Calculated properties

o'-P$_2$O$_5$, interstitial lithium atom, under the most favorable growth conditions for the defect; r2SCAN+rVV10 with HSE06 band edges; formation energy with Fermi level at valence band top (charge +1): -2.66 eV
F3 La1(010) (Pmmn, no. 59), half a plane of F termination above LaF, from the bulk band edges; r²SCAN; electron affinity: 2.46 eV